Calculated properties

La2AsP [P4/mmm] by DFT-HSE06 (remark: doubtful: the gap is so narrow that the bands may be crossed or inverted) => computed band-gap energy 0.1 eV
Au3Ba2 [R-3m], (11-20)-oriented surface, 11.9 Å thick by r²SCAN+SOC => computed band-gap energy 0.0 eV
PdNiSn4 [P4/mmm], (101) surface, 3.7 Å film by HISS => computed band-gap energy 0.0 eV
In2Al3P3As2 [Cm] by HISS+SOC => computed band-gap energy 2.2 eV
GePd2Se6Si [Cm] by DFT-HSE06 => computed band-gap energy 1.8 eV
BrIPb [Pnma], (001)-oriented surface, 10.6 Å thick by rMS-RPBEl => computed band-gap energy 2.5 eV
Al2CuLaNi [P4/nmm], (100)-oriented surface, 6.3 Å thick by rMS-RPBEl => computed band-gap energy 0.0 eV
Ti8In2N4SeS [Imm2] by WC => computed band-gap energy 0.0 eV
CuInS2 [R3m], (11-20)-oriented surface, 7.8 Å thick by DFT (LDA) => computed band-gap energy 0.3 eV; vs experiment: bulk CuInS2 (chalcopyrite, I-42d): band gap 1.5 eV
KNaCd2BiSb [Cm] by DFT (LDA) => computed band-gap energy 0.0 eV
TiPt3 [I4/mmm], (100) surface, 9.7 Å film by DFT-HSE06 => computed band-gap energy 0.0 eV
Sn3Si2GeN8 [Cm] by DFT-r2SCAN => computed band-gap energy 1.6 eV
Ir2NiO6 [P4_2/mnm], (100)-oriented surface, 8.9 Å thick by DFT-PBEsol => computed band-gap energy 0.0 eV
Nb2TiVS8 [Cmmm] by DFT-HSE06 => computed band-gap energy 0.0 eV
IrRh2In3 [Cmmm], (010) surface, 19.7 Å film by DFT-PBEsol => computed band-gap energy 0.0 eV
F3Li2Rb [Immm], (100)-oriented surface, 7.7 Å thick by DFT-r2SCAN => computed band-gap energy 6.7 eV
Co5Te6, film with its surfaces parallel to the (10-11) planes, about 11 Å thick, with sulfur in place of the outermost tellurium by DFT-HSE06 => computed band-gap energy 0.0 eV
Al3NbPd2 [P4/mmm], (101)-oriented surface, 8.5 Å thick by DFT-PBEsol => computed band-gap energy 0.0 eV
OsHBr6 [C2/m] by DFT (LDA) => computed band-gap energy 0.0 eV
Ca2CdI6 [P-31m], two-dimensional structure, 2-layer by HSE06+D3 => computed band-gap energy 3.9 eV
LaOPZn [P4/nmm], (101)-oriented surface, 3.6 Å thick by DFT-HSE06 => computed band-gap energy 2.6 eV; vs experiment: bulk LaOPZn (P4/nmm): band gap 1.5 eV (approximate)
V3Mo2Ru [P4/mmm], (110) surface, 8.5 Å film by DFT-r2SCAN => computed band-gap energy 0.0 eV
rhombohedral FHoO by DFT-HSE06 => computed band-gap energy 6.3 eV
CoNi2Pt3 [Cmmm], (010)-oriented surface, 5.7 Å thick by DFT-r2SCAN => computed band-gap energy 0.0 eV
C4NbZr4 [I4/m], (001)-oriented surface, 9.3 Å thick by HSE12s => computed band-gap energy 0.0 eV
C5Ta2VW2 [I4/mmm], (110)-oriented surface, 4.4 Å thick by DFT-HSE06 => computed band-gap energy 0.0 eV
Nb2O6Sc [P2_1/c], (010)-oriented surface, 4.8 Å thick by DFT-HSE06 (remark: doubtful: the k-points may have missed a band edge, or a crossing of bands) => computed band-gap energy 0.4 eV
AsHfPZr [P-3m1], (11-20)-oriented surface, 7.4 Å thick by DFT-r2SCAN => computed band-gap energy 0.0 eV
Cr2NRh [R3m], (11-20)-oriented surface, 5.4 Å thick by DFT-r2SCAN (remark: doubtful) => computed band-gap energy 0.0 eV
InS6Ti3 [R-3], (11-20)-oriented surface, 5.8 Å thick by r²SCAN+D3(BJ)-ATM => computed band-gap energy 0.0 eV
MgSb2 [Cmce] by revTPSS => computed band-gap energy 0.0 eV
AsW [I4_1md], (110)-oriented surface, 4.7 Å thick by DFT-r2SCAN => computed band-gap energy 0.0 eV